Simulation summary

A magnesium–vacancy defect pair (Mg_Ga–V_O) in beta-Ga2O3 (charge 0, spin 1/2, on the O site with 3 Ga at a mean 1.91 Å and the Ga site with 6 O at a mean 2.00 Å, about C1 symmetry, nucleus: O with 3 Ga at 1.84 to 1.95 Å, 1.85 Å from the atom with the most spin) was studied in r2SCAN on HSE06 geometries (remark: this charge is never the stable one; in a test radical the isotropic part was over 25% off the all-electron value), where its a_iso(¹⁷O) equals -51.6 MHz and its anisotropic ¹⁷O hyperfine coupling constant b (A∥ = a + 2b) equals -10.7 MHz.

Within HSE, a platinum atom occupying a gallium lattice site in ZnInGaO4 (R3m, No. 160) (remark: spin-orbit coupling matters here, and is left out; less sure for a partly filled d or f shell; the host's gap may be too narrow) is found to have a (0/+) thermodynamic transition level above the valence band edge of 0.99 eV, a (0/+) thermodynamic transition level below the conduction band edge of 2.05 eV, a (-/0) thermodynamic transition level above the valence band edge of 2.09 eV and a (-/0) thermodynamic transition level below the conduction band edge of 0.95 eV.